First-principles data

LDA run on tetragonal AgCu3Zn4 (P4/mmm, #123) finished: average volume per atom = 12.5 Å³/atom
rVV10 run on monoclinic TiV2SnS8 (P2/m, #10) (remark: without LO-TO splitting) finished: highest optical phonon frequency at Γ = 346 cm^-1
HSEsol run on trigonal Ta3Co7NiAl (P3m1, #156) (remark: doubtful: the cell isn't fully relaxed) finished: mean density of states in a window of roughly ±0.4 eV centred on E_F = 0.414 states/eV per atom, spin polarization near E_F = -8.76 %, largest atomic spin magnetic moment = 2.070 μB
PBEsol+D3(BJ) run on tetragonal SrAg2SnSe4 (I-42m, #121) finished: mean density of states in a window of roughly ±0.2 eV centred on E_F = 0.042 states/eV per atom